DFT results

Calculations on a (11-20)-oriented slab of Al2Mg (about 7 Å thick ({110} on the underlying cubic axes), with In for the outermost Al) with LDA yield a ⟨dNN⟩ of 2.878 angstrom, a thickness excluding van der Waals radii of 6.212 angstrom and a shortest interatomic distance between a substituted site and the remainder of the film of 2.913 angstrom.